Calculations on triclinic intermetallic MnPd6Au2 (P-1) with r²SCAN yield a nearest neighbours (Mn–Pd) of 2.76 Å, a nearest neighbours (Pd–Pd) of 2.77 Å and a nearest neighbours (Pd–Au) of 2.78 Å.
With r²SCAN, we obtain for Nb6FeAl2 (P-62m) a nearest neighbours (Nb–Fe) of 2.48 Å and a nearest neighbours (Nb–Al) of 2.75 Å.
With r²SCAN, we obtain for orthorhombic intermetallic Ag5GaAl2 (Pbam) a nearest neighbours (Ag–Ga) of 2.80 Å, a nearest neighbours (Ag–Al) of 2.81 Å and a nearest neighbours (Ag–Ag) of 2.85 Å.
Calculations on Rh2VGe (Pmmn) with r²SCAN yield a nearest neighbours (Rh–V) of 2.59 Å and a nearest neighbours (Rh–Ge) of 2.64 Å.